Compound & Symmetry & System & Method & Remark & Substitution energy [eV] \\
\hline
trigonal TiCoGe & No. 157 & Mg_Co, sublattice concentration 1/9 & DFT-PBEsol & - & 1.02 \\
YSc2GaN4 & Pm & Ti substituting for Sc (site 2 of 2), 1 in 8 & AM05 & doubtful: it includes the strain energy of another functional's geometry & 0.89 \\
monoclinic hafnium trisulfide (HfS3) & No. 11 & Co_S (site 1 of 3), sublattice concentration 1/24 & r2SCAN+rVV10 & doubtful: it includes the strain energy of another functional's geometry & 1.80 \\
monoclinic ScIn4N5 & No. 8 & Al_In (site 4 of 4), sublattice concentration 1/12 & DFT-PBEsol & - & -2.65 \\
Sn3PtS4Se4 & P3m1 & Ga substituting for Sn (site 1 of 3), 1 in 9 & r2SCAN+rVV10 & - & 0.43 \\
W & Im-3m & Sb substituting for W, 1 in 32 & DFT-r2SCAN & doubtful & 1.90 \\
monoclinic PbBiO2Cl & No. 11 & Ge_Bi, sublattice concentration 1/8 & DFT-PBEsol & doubtful: it relaxed to a cell whose proportions differ from the given one's by over 8% & 0.77 \\
hexagonal Sc4CuC2Sb & No. 187 & In_Sb, sublattice concentration 1/4 & optPBE-vdW & doubtful: it includes the strain energy of another functional's geometry & 0.55 \\
hexagonal Zr5Sn3Si & No. 193 & As_Sn, sublattice concentration 1/12 & DFT-PBEsol & - & -0.77 \\
trigonal Hf3RhCu2Al3 & No. 157 & Ru_Rh, sublattice concentration 1/6 & mBEEF & doubtful: it includes the strain energy of another functional's geometry & 1.07 \\
Ni3ZnC & Pm-3m & Ge substituting for C, 1 in 8 & DFT-HSE06 & - & 1.02 \\
Ti4AlGeC2 & P-6m2 & Si substituting for Ge, 1 in 4 & DFT-r2SCAN & - & 0.15 \\
tetragonal HfZr2Ru3 & No. 123 & Y_Hf, sublattice concentration 1/4 & DFT-r2SCAN & - & 1.06 \\
α-copper(II) orthovanadate & - & P_O (site 2 of 4), sublattice concentration 1/16 & DFT (LDA) & doubtful: it includes the strain energy of another functional's geometry & 3.43 \\
monoclinic HfZr3Ta2N6 & No. 8 & O_N (next to 2 Hf, 2 Ta and 2 Zr), sublattice concentration 1/18 & DFT-PBEsol & - & -1.11 \\
Mn2IrCo2PtAl2 & P-4m2 & Ru substituting for Ir, 1 in 4 & DFT-PBEsol & - & 0.55 \\
monoclinic IrCu2O5 & No. 15 & S_O (2-fold site), sublattice concentration 1/30 & DFT-r2SCAN & - & 2.14 \\
orthorhombic Ga5AlP4Sb2 & No. 25 & Se_Sb, sublattice concentration 1/8 & DFT-HSE06 & doubtful: it includes the strain energy of another functional's geometry & -0.02 \\
orthorhombic Sr2Zn4InAl3 & No. 21 & Li_Zn (site 2 of 3), sublattice concentration 1/12 & vdW-DF-cx & doubtful: it includes the strain energy of another functional's geometry & 0.51 \\
monoclinic Zn2Si3O8 & No. 12 & Ga_Zn, sublattice concentration 1/6 & DFT-PBEsol & - & 1.55 \\
rhombohedral PtSSe & No. 166 & vanadium at the Pt position, sublattice concentration 1/8 & HSE06+D3(BJ) & doubtful: it includes the strain energy of another functional's geometry & -0.88 \\
rhombohedral barium nitride hydride (Ba2NH) & No. 160 & O_N, sublattice concentration 1/7 & DFT-HSE06 & doubtful: it includes the strain energy of another functional's geometry & -3.31 \\
trigonal Hf3Co2Zn3 & No. 157 & Fe_Co, sublattice concentration 1/6 & optB88-vdW & doubtful: it includes the strain energy of another functional's geometry & 0.49 \\
orthorhombic Sr3Sn2O7 & No. 63 & Ag_Sr (8-fold site), sublattice concentration 1/6 & r2SCAN+rVV10 & - & 7.49 \\
rhombohedral strontium titanate (SrTiO3) & No. 167 & Ba_Sr, sublattice concentration 1/8 & DFT-HSE06 & doubtful & 0.34 \\
NbRh & Pmma & Ni substituting for Rh (site 2 of 2), 1 in 12 & PET-OMat-S (machine-learned potential) & - & 0.52 \\
monoclinic LuCo3 & No. 12 & Ir_Co (site 2 of 3), sublattice concentration 1/27 & SevenNet-0 (machine-learned potential) & - & -0.53 \\
tetragonal Mg2Rh5GaB2 & No. 127 & Cd_Ga, sublattice concentration 1/4 & r2SCAN+D3(BJ)-ATM & - & 1.90 \\
trigonal germanium (Ge) & No. 164 & Pd_Ge, sublattice concentration 1/36 & r2SCAN+rVV10 & doubtful & 0.61 \\
cubic RuCoGaGe & No. 216 & Si_Ga, sublattice concentration 1/8 & DFT-r2SCAN & - & -0.07 \\
baddeleyite (zirconia) & - & Bi_Zr, sublattice concentration 1/16 & DFT-r2SCAN & - & 8.88 \\
orthorhombic Sc3Cu2Ga3 & No. 63 & Hf_Sc (next to 4 Cu, 7 Ga and 4 Sc), sublattice concentration 1/18 & DFT-PBEsol & - & 0.31 \\